Simulation summary

With G₀W₀@r²SCAN (with r²SCAN's spin-orbit coupling added), we obtain for cubic La3ScO6 [Ia-3] a smallest vertical gap minus band gap by single-shot GW including spin-orbit effects of 0.18 eV.
Calculations on monoclinic Mg4SiS6 [Cc] with r2SCAN yield a total magnetic moment per atom of 0.00 μ_B/atom.
With r²SCANh, we obtain for Ca8Ta11NbO38 [P2] a calculated E_gap of 4.08 eV.
Calculations on the neutral La vacancy in orthorhombic La3AlTe6 [Cmc21] with r²SCAN+rVV10 yield a total magnetic moment change ΔM upon vacancy formation of 0.00 Bohr magnetons.
Calculations on tetragonal Tl2ZnGeTe4 [I-42m] with r²SCAN+rVV10 yield a minimum anti-site pair energy of 0.44 eV.
Calculations on orthorhombic Sc2MgIr3 [Cmmm] with r2SCAN yield a bulk modulus B0 of 172 GPa.
Calculations on hexagonal ScHf3Zr2(30-32) surface [P-62m] with r2SCAN yield an E_vac − EF of 3.51 eV.
Calculations on orthorhombic BaLuCuS3 [Cmcm] with TASK yield a calculated energy difference ΔEg between the smallest direct and fundamental band gaps in TASK of 0.15 eV.
Calculations on tetragonal Th4Ge3Se [I4/mmm] with r²SCAN+rVV10 yield a modulus of rigidity (G) of 53 GPa and a Young's modulus (Y) of 134 GPa.
Calculations on hexagonal Zr2AlN(10-11) surface [P63/mmc] with PBEsol yield a surface energy γ of 1.88 J/m².
With r2SCAN, we obtain for cubic Nb6OsAl(312) surface [Pm-3] an E_vac − EF of 3.84 eV.
Calculations on triclinic AgZn3GaSe5 [P1] with r²SCAN+rVV10 yield a density of 5.49 g/cm^3, an energy relative to competing phases of 14 meV atom⁻¹ and an E_coh of 3.17 eV atom⁻¹.
Calculations on M'-yttrium orthotantalate with a fit to the RPA's screening (on r²SCAN's bands) yield a range-separation parameter μ of 1.46 Å⁻¹.
With r2SCAN, we obtain for hexagonal Mg15Zn [P-6m2] a modulus of rigidity (G) of 24 GPa and a Young's modulus (Y) of 60 GPa.
With r²SCAN+rVV10, we obtain for the (31-2) surface of Y4N2Te2S [C2/m] an ionisation energy of 4.54 eV.
Calculations on the (11-23) surface of Ni6ZnGa8 [R-3] with BEEF-vdW, on RPBE's structures yield an adsorption energy ΔE_H calculated with the BEEF-vdW functional of -0.15 eV, a ΔE_CO* (BEEF-vdW) of -1.18 eV and a ΔΔE_ads(H − CO) from DFT with BEEF-vdW of 1.02 eV.